First-principles data

According to r²SCAN+rVV10, an MFM capacitor at V = 0 (film: Pca21 Hf0.5Zr0.5O2 (001), both electrodes: W (110)) (8 cation planes thick, ordered alloy, bcc W strained to fit the film, abrupt single-domain model, polarization counted from cubic fluorite, with Y in place of all the outermost cations and 1/2 O removed for each outermost cation at its top interface, polarized toward the top interface, at the interface that the polarization points away from) (remark: not checked against measurements) has an areal density of contacts from the film's O to the electrode's W of 18.9 per nm², a shortest length of contacts from the film's O to the electrode's W of 2.08 Å, a mean length of contacts from the film's O to the electrode's W of 2.18 Å, an areal density of contacts from the film's Zr to the electrode's W of 13.9 per nm², a shortest length of contacts from the film's Zr to the electrode's W of 2.91 Å and a mean length of contacts from the film's Zr to the electrode's W of 3.39 Å.